DFT results

DFT (r2SCAN) run on Cl1 P1 Sr2 (space group R-3m, #166) finished: density = 3.33 g/cm³, energy above competing phases = -35 meV/atom, cohesive energy = 4.02 eV/atom
DFT (r2SCAN) run on In1 O7 Re1 Ti1 (space group R3, #146) finished: formation energy = -2.07 eV/atom
r2SCAN+rVV10 run on NaLiB2O4 (space group P21/c) finished: density = 2.51 g/cm³, energy above competing phases = 36 meV/atom, cohesive energy = 5.84 eV/atom
DFT (r2SCAN) run on VO (vanadium monoxide) (space group Pbcm, #57) finished: density = 5.74 g/cm³, cohesive energy = 5.97 eV/atom [expt.: VO (Fm-3m): density 5.758 g/cm³, cohesive energy 1195 kJ/mol (heats of formation)]